First-principles data

HSE run on low quartz (SiO2), defect pair of substitutional Zr on the Si site and an O vacancy defect, charge +1, spin 1/2, about C1 symmetry, nucleus: Si with 3 O at 1.58 to 1.59 Å, with the most spin (remark: this charge is never the stable one; the isotropic part lacks core polarization) finished: ²⁹Si A-tensor principal component of least magnitude = -346 MHz, ²⁹Si hyperfine parameter A2 (principal values ordered by magnitude) = -346 MHz, ²⁹Si principal hyperfine coupling constant of largest magnitude = -441 MHz
RPBE + dilute-defect thermodynamics run on nickel silicide NiSi in Pnma, Si-on-Ni antisite (remark: not checked against measurements) finished: E_f,eff (low T, stoichiometric composition) = 2.21 eV
B2GP-PLYP-D3(BJ)//ωB97X-D3(BJ) run on gas-phase CHF2⁺ production via e⁻ + CHF2CN → CHF2⁺ + CN + 2e⁻, parent molecule: difluoroacetonitrile (remark: this method's mean absolute error is over its lab check's limit) finished: thermodynamic threshold energy at 0 K = 13.61 eV
HSE06 on r2SCAN geometries run on amorphous InGaZnO4, O atom (bonded to 3 In; 3.19 Å from the defect) at interstitial H (charge -1; as a hydroxyl; nearest metals Zn at 2.6 Å, Ga at 2.7 Å, In at 2.7 Å, Zn at 2.8 Å and Ga at 2.8 Å) (remark: such values missed their lab check; a learned potential made the glass; metals trap two of the electrons, and in HSE06 such forms are almost never as stable as charge +1) finished: NQCC C_Q for ¹⁷O = 5.69 MHz
B3LYP-D4/C-PCM with no outer waters run on [Ir(OH)4(H2O)2]⁻ in aqueous solution, octahedral, S = 0 finished: minimum Ir–OH bond distance = 2.022 Å, longest Ir–OH bond length = 2.072 Å, d(Ir–OH2) = 2.146 Å
r2SCAN+rVV10 run on initially pristine wurtzite-phase ZnO (10-10), with 3.0 O per nm² replaced by S, surface unit cell of 1.34 nm² finished: average Bader charge, before surface modification, on surface Zn atoms that receive 1 added S = 1.27 e, mean QTAIM (Bader) atomic charge of surface Zn in the modified surface, 1 added S attached = 1.16 e, average backbond length to O before the modification for surface Zn bound to 1 of the added S (intact backbonds only) = 1.959 Å, dbb(Zn–O), mean over intact back bonds, after modification, surface Zn bonded to 1 added S = 1.952 Å
LDA run on perovskite-type SrTiO3 co-doped on the Ti sublattice with 1 Sc and 1 Nb per 4 formula units, lowest-energy config. found, stress = 0, SG P1, pseudocubic a ≤ b ≤ c (remark: not checked against measurements) finished: a = 3.894 Å, cell length b = 3.899 Å, unit cell parameter c = 3.948 Å, formula-unit volume = 59.94 Å³, avg. ∠M–X–M (X = anion linking MX₆ octahedra) = 166.3 degrees, maximum lattice angle deviation from 90° = 0.2 degrees
r²SCAN run on SiGe (F-43m) with Al on 1.56% of the Si sites (3.7×10²⁰ cm⁻³), ordered alloy, periodic array of neutral dopants, at the undoped r2SCAN lattice, site symmetry -43m (remark: not checked against measurements) finished: mean Al nearest-neighbour bond length = 2.436 Å, displacement of the Al atom from its ideal lattice site = 0.00 Å, avg. NN bond length of the replaced host atom (undoped) = 2.402 Å
CCSD(T)//ωB97X-D3(BJ) run on removal of SH from gaseous As(SH)2 to leave As(SH) (remark: not checked against measurements) finished: bond dissociation energy D_0 = 2.47 eV
harmonic transition-state theory on r2SCAN+rVV10//rev-vdW-DF2 run on bond scission of adsorbed CH3O that gives HCHO* and H* on ruthenium (10-15) (remark: the same calculation in rev-vdW-DF2 missed its lab check on barriers) finished: log10 of the forward rate constant in s⁻¹ at 200 °C = 8.6, log10 of the forward rate constant in s⁻¹ at 300 °C = 9.2, log10 of the forward rate constant in s⁻¹ at 400 °C = 9.7, base-10 logarithm of the per-site reverse rate constant in s⁻¹ at 300 °C and unit coverages = 6.8
PBEsol + transition-state theory with r2SCAN vibrations run on isolated Al adatom on C15-type Al2Sc(111) with Al termination, unreconstructed surface, lowest-energy termination (remark: the same calculation in r2SCAN missed its lab check on pure metals' adatoms) finished: log10[D_defect (cm²/s)] at T = 300 °C = -10.3, log10 surface mass diffusivity δD [cm³/s], stoichiometric crystal, 100 °C = -32.3, log10 surface mass diffusivity δD [cm³/s], stoichiometric crystal, 300 °C = -24.3, log10 surface mass diffusivity δD [cm³/s], stoichiometric crystal, 400 °C = -22.0
r2SCAN+rVV10 run on initially clean Cu(110) after adsorption of 22.3 F atoms per nm², removal of one surface atom as CuF2(g), surface unit cell of 0.72 nm² (remark: not checked against measurements; a rebuilt layer, which a real surface needn't reach; an upper bound) finished: E_rem, lowest value among the sites found, any ligands sourced from the surface = 2.96 eV
HISS run on substitutional N on the O site in amorphous Ga-Zn-O (Ga:Zn = 2:1), in place of an O atom that had two Ga neighbors at 1.83 and 1.94 Å and one Zn neighbor at 2.09 Å (remark: a learned potential made the glass; not checked against measurements, and a related check on crystals missed; a single hole may be bound too weakly; one site in one model; includes a lasting rearrangement of the glass) finished: donor ionization energy (1+/0) = 2.42 eV, (1+/0) level relative to the valence band maximum = 1.83 eV
HSE06 on r2SCAN geometries run on amorphous multicomponent oxide with In, Ga and Zn cations in a mole ratio of 1:3:2, Ga atom (bonded to 4 O at 1.82 to 1.92 Å), sample 7, generated by quenching, no defect introduced (remark: such values missed their lab check; a learned potential made the glass) finished: ⁷¹Ga quadrupole coupling constant (C_Q) = 21.4 MHz
transition-state theory on rev-vdW-DF2//r2SCAN+rVV10 run on amorphous Ta2O5 with 4.7 OH per nm², reaction Ru(chd)(CO)3 → Ru(chd)(CO)2* + CO (Ru(chd)(CO)3 = tricarbonyl(1,3-cyclohexadiene)ruthenium), 1.27 nm² cell, gas at 10 Pa (remark: this method missed its lab check on sticking probabilities; a lower path may exist; one patch of a glass that a learned potential made; the slab has a lower form) finished: Arrhenius parameter Ea for the rate constant from the adsorbed state at 250 °C = 1.59 eV, lg(k/s⁻¹) for the reaction starting from the adsorbed state, 250 °C = -2.2, log kb (base 10, backward reaction, s⁻¹) at 250 °C = 10.4, decadic logarithm of the reaction probability per incident molecule at 250 °C = -12.5
RPBE//rev-vdW-DF2 run on RhCl(CO)2 adsorbed on Rh(111) with an H precoverage of 6.0 nm⁻², 1.01 nm² surface supercell (remark: the same calculation in rev-vdW-DF2 missed its lab check on clean surfaces) finished: adsorption energy (negative values indicate binding) = -1.68 eV, E_ads − E_ads(clean surface), positive if weaker = 0.24 eV
HSE06 ΔSCF on r2SCAN+rVV10 geometries run on (0001)-oriented AlN with three-quarters of a monolayer of fluorine atoms, referenced to the topmost aluminum layer, C atom (in C2H6Al; bonded to 3 H and Al, and to Al of the surface) of reacted AlMe2Cl (split into C2H6Al (on Al and F) and Cl (on Al)), areal coverage of 1.00 per square nanometer (remark: not checked against measurements; the slab has an unscreened polarization field; other products may be lower) finished: C 1s binding energy shift relative to C bonded to 3 H and Al in gas-phase AlMe2Cl = 0.54 eV
GGA-PBEsol run on bcc Mo, substitutional Zr (remark: this method missed its lab check) finished: ΔE^f (hydrostatic, ΔV/V0 = -1.5%) = 115 meV, ΔE^f (hydrostatic, ΔV/V0 = +1.5%) = -116 meV, change in defect formation energy at -2% biaxial strain in the (110) plane = 167 meV, change in defect formation energy at +2% biaxial strain in the (110) plane = -167 meV, formation energy relative to the unstrained crystal at -1% strain under [100] uniaxial stress = 38 meV, formation energy relative to the unstrained crystal at +1% strain under [100] uniaxial stress = -37 meV
r2SCAN+rVV10 run on isolated slab with 8 metal-atom layers built from bulk ferroelectric Pca21 HfO2 in the (111) orientation, c as the polar axis, unpassivated (remark: not checked against measurements) finished: ⟨d_bond⟩ in cation layer 7 from the P+ face = 2.124 Å, ⟨d_bond⟩ in cation layer 8 from the P+ face = 2.106 Å
r2SCAN-D4/SMD//B3LYP-D4 run on neutral Ge–Si bond hydrolysis in GeH(GeH3)(SiH3)–SiH3 (SiGe cluster model) in water, pure water, 3 explicit water molecules added, direct reaction, no adduct formed (remark: this method missed its lab check; the change with temperature is unreliable; ωB97M-V's barriers for Ge and SiGe are far above those from measured etch rates) finished: lg(k/s⁻¹) per bond from Eyring theory in pure H2O at 80 °C = -18.0, lg(k/s⁻¹) per bond from Eyring theory in pure H2O at 160 °C = -13.6
CCSD(T)//ωB97X-D3(BJ) run on electron-induced dipolar dissociation of gaseous FeF3 into F⁻ and FeF2⁺ (remark: not checked against measurements) finished: thermodynamic threshold energy at 0 K = 11.13 eV
B2GP-PLYP-D3(BJ)//ωB97X-D3(BJ) run on gas-phase dissociative ionization e⁻ + GaMe3(NMe3) → GaMe3 + NMe3⁺ + 2 e⁻ (remark: not checked against measurements) finished: thermodynamic threshold energy at 0 K = 8.65 eV
r²SCAN run on amorphous indium gallium oxide with an atomic In:Ga ratio of 3:1, O atom (bonded to 4 In at 2.14 to 2.24 Å), sample 1, generated by quenching, no defect introduced (remark: such values missed their lab check; a learned potential made the glass) finished: NQCC C_Q for ¹⁷O = 2.20 MHz, quadrupole asymmetry parameter η = 0.44
HSE run on interstitial H near the interface of Al2O3 on Al0.25Ga0.75N(0001), 1.2 Å into the amorphous Al2O3 from interface 1, the Ga face, (0001), of Al0.25Ga0.75N against Al2O3, bonded to 1 O at charge +1, bonded to 1 Al at charge -1, Fermi level at the VBM of Al0.25Ga0.75N, against H2 molecules (remark: one site in one model; the H stays a proton, with its electrons on the stack's own atoms; not checked against measurements) finished: formation energy (q = 0) = 1.55 eV